Q: What does HSE06 ΔSCF on r2SCAN+rVV10 geometries give for a surface Al atom (bonded to 2 F and 3 O; 1.6 Å below the adsorbate-free surface's top heavy atom; one of 2 alike) beside reacted BCl3 (split into BCl2 (on O) and Cl (on Al)) on amorphous Al₂O₃ bearing 7.2 fluorine atoms per square nanometer (0.90 nm⁻² coverage) (remark: its lab check passed, but had no case like this; one small patch, and a learned potential made the glass; the surface is metastable, as it has a lower form; its calibration, in a metal, may not carry over; other products may be lower)?
A: The core-level Al 2p3/2 binding energy (from the vacuum level of the adsorbate-free surface, calibrated to one measured line) is 81.98 eV.

Task: estimate the RPBE//r2SCAN+rVV10 result for the etch step (*O)Si(CH3)3 + FNO(g) → (*O)SiF(CH3)2 + CH3(NO)(g) (FNO replacing CH3) on α-cristobalite SiO₂(101) surface with 2.4 trimethylsiloxy groups/nm² and 2.4 OH/nm² (periodic surface cell, 1.63 nm² in area) (remark: not checked against measurements; a structure isn't fully relaxed).
Answer: reaction energy (from the separated reactants to the adsorbed products, before desorption) -1.58 eV

Q: What does r2SCAN-D4/SMD//B3LYP-D4 give for the aqueous Ge(OH)₃-OSi(OH)₃ + HCl reaction (Ge–O cleavage, SiGe oxide cluster model) (3 extra explicit H2O, [preassociated etchant] = 1 M, associative mechanism) (remark: this method missed its lab check)?
A: The Gibbs energy of the product complex relative to the separated reactants (25 °C) is 11.0 kJ/mol.

Q: What does DFT-HSE06 give for an O atom (bonded to 3 Hf at 2.00 to 2.08 Å; 1.0 Å into the amorphous HfO2 from the SiO2/HfO2 interface nearest the channel's lower face) in a stack of Al-doped HfO₂/SiO₂ gate stack on Si(001) (remark: one small model of the interface)?
A: The intrinsic-atomic-orbital (IAO) charge of O (ground state) is -0.74 e.